Calculated properties

Formula  Space group  Case  Theory  Volume [A^3/atom]
LaNiGa2  Cmmm  pressure: 3 GPa  DFT (PBEsol)  18.6